DFT results

w-indium(III) nitride, F interstitial, with the pure elements as reservoirs by r2SCAN with HSE06 band edges (remark: an unsure finite-size correction; a lower state may be missing; not checked against measurements) -> formation energy (E_F = E_g/2) -0.86 eV, q minimizing the formation energy E_f(q) at E_F = E_g/2 above the VBM -1 e
the transition state of the gas-phase protolysis Rh(acac)(cod) + HCl → Rh(cod)Cl + Hacac, singlet path; Hacac: acetylacetone (enol), acac: acetylacetonate, cod: 1,5-cyclooctadiene by ωB97X-D3(BJ) -> imaginary frequency ν‡ (absolute value) 400 1/cm, Hirshfeld charge of the first reactant fragment 0.23 e
otherwise H-covered Si(001)-2×1, reaction AsH2C(CH3)3(g) → AsHC(CH3)3* + H* (dissociative adsorption) at the two atoms of one dimer (bare Ge and bare Ge), 2.36 nm² cell by r2SCAN+rVV10 -> TS distance between the As and Ge atoms that become bonded 2.44 angstrom, TS distance between the H and Ge atoms that become bonded 2.15 angstrom, d(As–H) at the TS (bond cleaved) 1.65 angstrom, ν_i(TS), lower bound 682 1/cm
an isolated pair of neutral B and Ta atoms, lowest electronic state found, head-on collision, by centre-of-mass energy by scalar-relativistic PBE0 (remark: not checked against measurements) -> internuclear separation at closest approach for E = 1000 eV 0.4134 angstrom, internuclear separation at closest approach for E = 3000 eV 0.2697 angstrom
pair of neutral Rh atoms in vacuum, lowest electronic state found, classical scattering by the repulsive part of the potential, by centre-of-mass energy by scalar-relativistic ωB97M-V (remark: not checked against measurements) -> cross section for momentum transfer at an energy of 100 eV 4.56 Å², cross section for momentum transfer at an energy of 300 eV 3.04 Å², cross section for momentum transfer at an energy of 1000 eV 1.80 Å², cross section for momentum transfer at an energy of 3000 eV 0.993 Å²
rutile polymorph of TiO2, (111) film clamped to the lattice of WO2, space group C2/c, the ideal rutile cell's axes a ≤ b by r2SCAN+rVV10 (remark: this method missed its lab check; r2SCAN+rVV10 missed a lab check of how strain shifts anatase's soft mode; undoped rutile TiO2 comes out much too soft) -> soft-mode frequency along the a axis 128 1/cm, soft-mode frequency along the b axis 128 1/cm, soft-mode frequency (E ∥ c) 97 1/cm, fractional soft-mode contribution to ε_ion along a 0.16, b-axis soft-mode contribution normalized to the b-axis ionic dielectric constant 0.16, soft-mode fraction of the ionic dielectric tensor component ε_ion,cc 0.15
C2/m β-Ga2O3 with 4.17% Sn-for-Ga substitution (1.6×10²¹ dopants per cm³), periodic array of neutral dopants, site beside 6 O, at the undoped r2SCAN lattice, site symmetry m by r2SCAN (remark: not checked against measurements) -> spin-orbit correction to the Fermi energy measured from the conduction band minimum of the undoped host with rigid bands at the same electron density 0.000 eV
the reaction SiH2Cl* → SiHCl* + H* on Si-terminated C49-TiSi2(021) (axes a < c < b) by RPBE//rev-vdW-DF2 (remark: not checked against measurements) -> reaction energy E_rxn, non-interacting separate adsorbates -0.19 eV
slab model of the antipolar orthorhombic Pbca HfO2 (100) surface (free-standing, 6 cation layers), indexed on a 10.0 × 5.2 × 5.0 Å cell, with 1 HF taken up on each face per 26 Å² cell by r2SCAN+rVV10 (remark: not checked against measurements) -> average bond length in cation layer 1 from the surface (averaged over both surfaces) 2.082 angstrom, average bond length in cation layer 2 from the surface (averaged over both surfaces) 2.131 angstrom, average bond length in cation layer 3 from the surface (averaged over both surfaces) 2.134 angstrom
amorphous InGaZnO_x (In/Ga/Zn molar ratio 1/3/6), Ga atom (neighbours O at 1.87, 1.94 and 1.94 Å; H at 1.59 Å; nearest metal Zn at 2.81 Å; 1.59 Å from the defect) at interstitial H (charge -1; as H on metal; nearest metals Ga at 1.6 Å, Ga at 2.3 Å, Zn at 2.6 Å, Zn at 3.1 Å and Zn at 3.3 Å) by r2SCAN (remark: such values missed their lab check; a learned potential made the glass; usually not the lowest form at this charge) -> ⁷¹Ga quadrupole coupling C_Q (eQV_zz/h) 21.9 MHz, asymmetry parameter η of the electric field gradient tensor 0.15
the gas-phase silylation VOCl3 + Si2H6 → VO(SiH3)Cl2 + SiH3Cl by transition-state theory with Eckart tunneling on CCSD(T)//ωB97X-D3(BJ) (remark: not checked against measurements; its basis overbinds saddles with such heavy atoms, so the barrier is probably too low) -> log₁₀ of the second-order rate constant (cm³ molecule⁻¹ s⁻¹) in the infinite-pressure limit at 100 °C -35.5, log₁₀ of the second-order rate constant (cm³ molecule⁻¹ s⁻¹) in the infinite-pressure limit at 200 °C -31.1, log₁₀ of the second-order rate constant (cm³ molecule⁻¹ s⁻¹) in the infinite-pressure limit at 300 °C -28.2, log₁₀ of the second-order rate constant (cm³ molecule⁻¹ s⁻¹) in the infinite-pressure limit at 400 °C -26.1
the reaction SiBr3I* → SiBr2I* + Br* on Si-terminated TiSi(210) (axes b < c < a) by RPBE//rev-vdW-DF2 (remark: it probably has a faster way to split; no saddle, as the path falls straight to the products) -> top of the proposed energy profile, referenced to the adsorbed reactant 0.15 eV, highest energy on the proposed pathway, relative to the vapor-phase reactant 0.18 eV
one Fe atom on free-standing monolayer 1H-MoS2 with Nb in place of one Mo, at the transition state for passing through by r2SCAN+rVV10 (remark: the path crosses beside the opening) -> energy required to deform the sheet 3.08 eV
CH3NCH2* on Si-terminated HfSi(210) (cell axes b < c < a) by r2SCAN+rVV10//rev-vdW-DF2 (remark: the same calculation in rev-vdW-DF2 missed its lab check on binding energies) -> Gibbs free energy change on adsorption (harmonic) at 200 °C and 10 Pa -0.43 eV, Gibbs free energy change on adsorption (harmonic) at 300 °C and 10 Pa -0.15 eV, Gibbs free energy change on adsorption (harmonic) at 400 °C and 10 Pa 0.12 eV
single Bi atom on freestanding pristine monolayer 1H-MoSe2, where it lands, in a periodic sheet of 81 atoms by HSE06+rVV10 on r2SCAN+rVV10 geometries -> HOMO energy relative to the vacuum level on the atom's side -5.34 eV, lowest unoccupied level relative to vacuum on the atom side -3.82 eV
perovskite SrTiO3 with 1 Ba for Sr in 4 formula units, (111) film clamped to the lattice of SrRuO3, space group Pm, pseudocubic axes a ≤ b ≤ c, single domain at 0 K and fixed strain by LDA (remark: the same calculation in r2SCAN+rVV10 missed its lab check; a very soft mode makes the permittivity uncertain normal to the film; functionals disagree over twofold along one direction; functionals disagree on how polar it is; for one orientation of the dopants; the cell is polar, so this may be a frozen ferroelectric's response; its symmetry isn't settled; omits the quantum motion that keeps real SrTiO3 non-polar) -> orientationally averaged static dielectric constant 940, static ε_r perpendicular to the film surface 840, a-axis static dielectric constant 1900, static permittivity in the b direction 466, static permittivity ε_c 466
H-covered In0.5Ga0.5P(001)-2×2, reaction Al(CH3)3(g) + H* → Al(CH3)2* + CH4(g) (exchange with a surface group; the molecule's C atom bonds to the surface group's H atom, and the rest of the molecule stays on the surface) at a surface P atom, one H on each dimer, 1.28 nm² cell by rev-vdW-DF2//r2SCAN+rVV10 (remark: not checked against measurements; one random arrangement of the alloy) -> adsorption energy before reaction (negative if bound) -1.02 eV, net reaction energy including product desorption, from separated reactants to separated products -0.92 eV, reaction energy ΔE, separated reactants → adsorbed products (before desorption) -1.11 eV, energy cost of desorbing the gaseous product from the surface 0.19 eV
CH3CH2CH2CH2 surface species on a Mo3Si(110) slab with silicon termination by rev-vdW-DF2 -> Bader charge on the adsorbate (net) -0.59 e, ΔΦ (after minus before adsorption) at one adsorbate per 1.35 nm² -0.37 eV, highest unscaled harmonic adsorbate frequency ω_max 3006 1/cm
rutile cell of 8 TiO2 formula units in which germanium replaces 1 of the titanium atoms, (001) film at +2% biaxial strain, space group P1 by PBEsol (remark: not checked against measurements) -> total-energy difference (strained minus stress-free cell) 24.2 meV per formula unit, average in-plane normal stress (positive in tension) 5.9 GPa
Br2 adsorbed on bare Rh(111), coverage 1.01 per nm², reacted: split into 2 × Br (on Rh), 1 Br-Br bond opened by rev-vdW-DF2 -> shortest Br-Rh bond length between adsorbate and surface 2.54 angstrom
interstitial H atom beneath the Al3Ta(110) surface with Al termination, the most weakly bound atom of an adsorbed layer of 10.0 H atoms/nm² (7 per cell), with the others left on the surface, most stable site 2.15 to 5 Å deep by RPBE on rescaled rev-vdW-DF2 geometries (remark: the same calculation in rev-vdW-DF2 missed its lab check on pure metals) -> energy with respect to surface-adsorbed H 0.76 eV
SiO2/Si(001), O atom (bonded to 2 Si at 1.62 to 1.65 Å with an angle of 137°; 2.2 Å from the defect's centre; 1.9 Å into the amorphous SiO2 from the interface) at a Si dangling bond (backed by three O) with added Cl (charge 0; 2.9 Å into the amorphous SiO2 from the interface) in a stack by PBEsol ΔSCF on HSE06 geometries (remark: atoms' shifts narrowly missed their lab check; one small model of the interface) -> ΔE_B(O 1s) relative to the same atom in the defect-free system 0.30 eV, O 1s core-level shift in the initial-state approximation, with respect to the same atom in the absence of the defect 0.30 eV, O 1s chemical shift due to final-state effects, relative to the same atom in the defect-free system 0.00 eV
bimolecular gas-phase exchange RhCl(PF3)2 + Zn(C2H5)2 → Rh(C2H5)(PF3)2 + Zn(C2H5)Cl by ωB97M-V//ωB97X-D3(BJ) -> quantum tunnelling correction factor at 100 °C from the Eckart model for the highest transition state 1, quantum tunnelling correction factor at 200 °C from the Eckart model for the highest transition state 1, quantum tunnelling correction factor at 300 °C from the Eckart model for the highest transition state 1, quantum tunnelling correction factor at 400 °C from the Eckart model for the highest transition state 1
loss of one H atom from adsorbed CHC to the Ru(0001) surface, leaving C2* and H*, at a CN precoverage of 3.9 per nm², 1.02 nm² cell by harmonic transition-state theory on r2SCAN+rVV10//rev-vdW-DF2 (remark: the same calculation in rev-vdW-DF2 missed its lab check on clean surfaces' barriers) -> log10 of the forward rate constant in s⁻¹ at 200 °C -0.7, log10 of the forward rate constant in s⁻¹ at 300 °C 1.8, log10 of the forward rate constant in s⁻¹ at 400 °C 3.5, common logarithm of the rate constant of the back reaction in s⁻¹ per site, at 300 °C and unit coverages 7.0